Computed values

r2SCAN gives Ti5NbAl6 (Immm) a lattice constant a of 3.968 Å, a lattice constant b of 8.173 Å and a lattice constant c of 11.94 Å.

PBEsol gives neutral antisite Ga on the Fe sublattice (Ga_Fe) (site 1 of 2) in Fe3Co8Ga5 (R-3m, No. 166) (48-site supercell, all Δμ = 0 relative to the elemental phases) a formation energy of -0.20 eV.

r2SCAN+SOC predicts that D03 triiron aluminide has a density of states within about 0.4 eV of the Fermi level of 0.766 states/eV per atom, a largest spin moment on one atom of 2.622 μB and a largest orbital moment on one atom, in size of 0.075 μB. When it is measured, the ordered moment is 1.46 μB (for Fe, Fe II site, average).

TPSS gives As substituting for S in Cd2HgS2Se (I-4m2) (1 in 10) a theoretical widest gap near the Fermi level of 0.402 eV and a theoretical gap between filled and empty levels of 0.000 eV.

r2SCAN predicts that the potassium chromite (11-20) surface (P63/mmc, No. 194) (6.1 Å thin film) (remark: not the ground state) has an electron affinity of 0.98 eV.

HSE06 gives S substituting for Te in Sc2TeSe (P63/mmc) (1 in 8) a density of states within about 0.4 eV of the Fermi level of 0.356 states/eV per atom.

r2SCAN predicts that Cs2AlGaH4 (Pm) has an energy of mixing from CsAlH2 and CsGaH2 in the Cmcm structure of -7.006 meV/atom.

SevenNet-0 (machine-learned potential) predicts that the (110) surface of TiW8 (I4/mmm) (13.4 Å film) has a surface energy of 2.95 J/m².